Simulation summary

According to LDA, Se-site As (site 1 of 2) in 3R-MoSe2 ((0001)-oriented, in-plane biaxial strain of -0.75%, 1 of 24 sites doped) (remark: doubtful: it includes the strain energy of another functional's geometry) has a ΔE_sub of 1.35 eV. At the MACE-MPA-0 (machine-learned potential) level, Se substituting for S in tetragonal ZrOS (P4/nmm) (1 in 8) shows a ΔE_sub of 0.59 eV. At the MACE-MPA-0+D3(BJ) (machine-learned potential) level, Se-site As (5-fold site) in Sb4S3Se3 (Pmc21) (1 out of 12) shows a ΔE_sub of 1.09 eV. At the r2SCAN+D3(BJ) level, P-site Si (next to 4 Ga) in Ga3AlP4 (P-4m2) (1 out of 16) shows a ΔE_sub of 2.06 eV. According to PBE, Zn-site Bi in Li2ZnSnSe4 (I-4) (1 out of 4) has a ΔE_sub of 2.04 eV. According to r2SCAN, Nb substituting for Ti in TiO2 (I4/m) (1 in 12) has a ΔE_sub of 1.21 eV. At the PBE+D3 level, Pb substituting for As in Ag3AsS3 (R3c) (1 in 4) (remark: doubtful: it includes the strain energy of another functional's geometry) shows a ΔE_sub of -0.02 eV. At the LDA level, Nb-site W in cubic Laves phase NbCr2 (1 out of 8) (remark: doubtful: it includes the strain energy of another functional's geometry) shows a ΔE_sub of 0.32 eV. At the PET-OMAD-S (machine-learned potential) level, C-site B in TiZrCN (R3m) (1 out of 7) shows a ΔE_sub of 1.10 eV. At the optB88-vdW level, Zn-site Ga in NiZnAl4 (I422) (1 out of 4) (remark: doubtful: it includes the strain energy of another functional's geometry) shows a ΔE_sub of 0.13 eV. At the r2SCAN+rVV10 level, Br substituting for Te (site 2 of 2) in Cd5S2SeTe2 (Cm) (1 in 6) (remark: doubtful: it includes the strain energy of another functional's geometry) shows a ΔE_sub of 0.00 eV. At the LDA level, Sn-site Ga (next to 3 Ge and 1 Si) in Sn2SiGe3 (P3m1) (1 out of 8) shows a ΔE_sub of -0.13 eV. According to PET-OMAD-S (machine-learned potential), Bi substituting for Te in Sn3Se2Te (P-3m1) (1 in 4) has a ΔE_sub of 0.99 eV. At the SevenNet-0 (machine-learned potential) level, N substituting for O in Cu2O (Pn-3m) (1 in 8) shows a ΔE_sub of 2.32 eV. At the r2SCAN level, Ge-site Sb (site 3 of 5) in SiGe5N8 (Pm) (1 out of 10) (remark: doubtful: it includes the strain energy of another functional's geometry) shows a ΔE_sub of 3.80 eV. According to WC, O-site Br (site 3 of 4) in Re2MoO9 (Cmmm) (1 out of 18) (remark: doubtful: it includes the strain energy of another functional's geometry) has a ΔE_sub of 5.50 eV. At the r2SCAN level, N-site O in willemite-II Si3N4 (1 out of 16) shows a ΔE_sub of 1.29 eV. According to rev-vdW-DF2, Si-site As (site 3 of 3) in Ti3Ta2Si3 (Ama2) (1 out of 12) (remark: doubtful: it includes the strain energy of another functional's geometry) has a ΔE_sub of 0.12 eV. At the PBE level, Ti substituting for Zr in C15 ZrZn2 (Fd-3m) (1 in 8) shows a ΔE_sub of 0.33 eV. At the LDA level, Se substituting for As (site 5 of 6) in GaB5As6 (Cm) (1 in 18) (remark: doubtful: it includes the strain energy of another functional's geometry) shows a ΔE_sub of 1.38 eV. At the PET-OMat-S (machine-learned potential) level, Si substituting for P in β-Li3PO4 (Pmn21) (1 in 4) shows a ΔE_sub of 1.74 eV. At the PBEsol level, Li-site Ga in LiZn3 (P63/mmc) (1 out of 6) (remark: doubtful) shows a ΔE_sub of 0.72 eV. According to PBE, Co substituting for Li in LiH (Fm-3m) (1 in 27) has a ΔE_sub of 1.21 eV. At the PBE level, Rh-site Al in RhO2 (P42/mnm) (1 out of 8) shows a ΔE_sub of -4.95 eV. According to PBE+D3, Bi substituting for Si (site 2 of 2) in Si3GeO8 (Cmmm) (1 in 6) (remark: doubtful: it includes the strain energy of another functional's geometry) has a ΔE_sub of 8.30 eV. At the PBE level, B substituting for C in TiMoC (P3m1) (1 in 9) shows a ΔE_sub of 0.77 eV. According to r2SCAN, La-site Zr in LaY3Se4 (Pm-3m) (1 out of 4) has a ΔE_sub of 1.72 eV. According to r2SCAN+rVV10, W-site Re in CoWP (Pnma) (1 out of 8) (remark: doubtful: it includes the strain energy of another functional's geometry) has a ΔE_sub of 0.24 eV. At the PBEsol level, N-site C in osbornite (TiN) (1 out of 16) shows a ΔE_sub of 1.79 eV. At the r2SCAN level, Cd-site Zn in chalcopyrite CdSiAs2 (I-42d) (1 out of 8) shows a ΔE_sub of -0.12 eV. At the MACE-MPA-0 (machine-learned potential) level, In-site Hf in InGa2AsSb2 (I-4m2) (1 out of 5) shows a ΔE_sub of 0.83 eV. At the vdW-DF-cx level, Cd-site B in Mg4CdO5 (I4/m) (1 out of 4) (remark: doubtful: it includes the strain energy of another functional's geometry) shows a ΔE_sub of 0.90 eV.